First-principles data

| Formula | Functional | Lowest optical phonon at the zone centre (negative if imaginary) [cm⁻¹] |
|---|---|---|
| A15 Zr3Sn | PBEsol | 90.32 |